Calculated properties

Calculations on LaYBi (space group I4/mmm, tetragonal) with SevenNet-0 (machine-learned potential) (remark: without LO-TO splitting) yield a highest-frequency Γ mode without LO–TO splitting of 118 cm⁻¹.

Calculations on Ti substituting for Zr in ZrNbRu2 (space group P4/mmm) (1 in 8) with BEEF-vdW yield a DOS near EF (about ±0.4 eV) of 1.005 states/eV per atom.

Calculations on TiFe4Zn (space group F-43m, cubic) with r2SCAN+rVV10 (remark: doubtful) yield a DOS near EF (about ±0.4 eV) of 0.764 states/eV per atom, a spin polarisation near the Fermi level of -37.63 % and a largest local spin magnetic moment μ_spin of 2.272 Bohr magnetons.

With mBJ, we obtain for Ga2SiGeO6 (space group P31m, trigonal) a me* of 0.39 m_e.

Calculations on the (311) surface of L12 MnNi3 (space group Pm-3m) (6.3 Å film) with DFT-PBEsol yield a workfunction of 4.56 eV.

Calculations on B5PAs3Sb (space group R3m, rhombohedral) with DFT-HSE06 yield a calculated Eg^dir of 2.306 eV.

With DFT-PBEsol, we obtain for a neutral missing copper atom in BaSr2Cu (space group R3m, rhombohedral) (supercell of 28 atoms) a DOS near EF (about ±0.4 eV) of 1.083 states/eV per atom.

Calculations on Ti2CrAg (space group P4/mmm, tetragonal) with DFT-r2SCAN yield a ΔHf of 0.05 eV atom⁻¹.

Calculations on Tl5F3Br2 (space group C2/m) with DFT-r2SCAN yield a hole conductivity effective mass (directional harmonic mean) of 0.859 m_e, a Voigt–Reuss–Hill shear modulus of 3.37 GPa, a Hill Young's modulus EH of 9.18 GPa, an isotropic Poisson ratio (VRH) of 0.360 and a speed of sound (longitudinal, polycrystalline) of 1.466 km/s.

Calculations on Ba2CaMg3 (space group P4/mmm, tetragonal) with rMGGAC yield a DOS near EF (about ±0.4 eV) of 0.880 states/eV per atom.

With DFT-HSE06, we obtain for the SrCuCo2F8(010) surface (space group Cmmm, orthorhombic) (slab thickness = 10.8 Å) a conduction band minimum below the vacuum level of 4.87 eV.

Calculations on Bi substituting for Se in FrScSe2 (space group P63/mmc) (1 in 16) with DFT-r2SCAN yield a lattice parameter along the a axis of 4.071 Å, a c-axis length of 17.06 Å, a doped-site bond distance d_avg, averaged over the 3 nearest neighbours of 3.018 Å and a ΔV_atom/V_atom of 1.774 %.